When 3-hexyne adsorbed on amorphous SiO2 film surface with an areal OH density of 4.1/nm² (1.45 nm² surface unit cell, gas-phase pressure of 10 Pa) is calculated with transition-state theory on r2SCAN+rVV10 (remark: not checked against measurements; one patch of a glass that a learned potential made; the slab has a lower form), the log10 of the equilibrium fractional coverage of the molecular (non-dissociated) precursor state at 250 °C, ignoring its reactions is -4.7.